DFT results

When Al substituting for Si at the coincidence NiSi$_2$–α-quartz interface (Si-terminated NiSi$_2$(111), O-terminated SiO$_2$(0001)) (one solute atom per 0.88 nm², matched at 7:4 surface cells, rotated by 19.1°, SiO2 strained by 2.4% and 2.4%) is calculated with RPBE (remark: not checked against measurements; an idealized interface, with no sites tried inside the SiO2; the partner has distorted), the energy of the solute at its most stable segregation site minus that on a substitutional site in bulk NiSi$_2$ is -0.33 eV.
When As substitution for Si at the Si-terminated NiSi$_2$(111) ∥ N-terminated TiN(111) CSL interface (substituting on the most compressed Si site, one solute atom per 0.88 nm², matched at 7:12 surface cells, rotated by 10.9°, TiN strained by -2.8% and -2.8%) is calculated with r²SCAN (remark: not checked against measurements; an idealized interface, with no sites tried inside the TiN), the segregation energy from substitutional solution in the NiSi$_2$ bulk (negative when the solute is bound) is 2.20 eV.